Calculated properties

According to WC, ordered Zr₀.₅Hf₀.₅N in R-3m, no. 166 has an average DOS within approximately ±0.2 eV of the Fermi level of 0.319 states/eV per atom and an average Fermi velocity of 8.435 10⁵ m/s.
At the AM05 level, LaAlBr₆ in Fm-3m, no. 225 shows a cell volume per atom of 39.4 Å³ per atom.
At the DFT-r2SCAN level, InGaB3As5 in Cm shows an E_form of -0.02 eV atom⁻¹.
At the DFT-PBEsol level, Sc6Sb2PS3 in C2/m shows a compression modulus of 89 GPa.